crystal	symmetry	case	method	remark	result	experimental value
rutile titanium(IV) oxide	-	+4.5% uniaxial strain along [110], other dimensions held	GGA-PBEsol	-	softest optical mode frequency at q = 0 (negative if unstable) -233.5 1/cm; relative permittivity ε_r (electronic contribution, averaged over directions) 7.925; isotropically averaged refractive index n(λ → ∞) 2.815	unstrained TiO2 (rutile, P42/mnm): electronic permittivity = 7.33 (low temperature), refractive index = 2.616 (at 589 nm, lower of two principal indices)
InAlS3	R-3c	-	GGA-PBEsol	-	cell volume per atom 19.0 Å^3/atom	-
monoclinic FeBiSc₂O₆	Cm, no. 8	-	GGA-PBEsol	doubtful	conduction-band effective mass 5.07 m₀	-
BaCaHf2O6	P4mm	P4mm order with 67% unlike pairs	LDA	-	formation energy from the elements -3.63 eV per atom	-